Hf5TaCN5 (P3m1), P at the C position, site fraction 1/4
functional: r2SCAN+D3(BJ)-ATM
remark: doubtful: the cells may differ in a second way, such as a distortion that only some of them made, so their differences needn't come from the stated change
N(E) within ~0.4 eV of EF: 0.264 states/eV per atom

ordered Rb0.5K0.5AlF4 (Cmmm)
functional: PET-MAD-S 1.6 (machine-learned potential)
remark: doubtful: the cell and its end members may not have kept one structure
alloy formation enthalpy from the P4/mbm parent compounds KAlF4 and RbAlF4: 1.652 meV per atom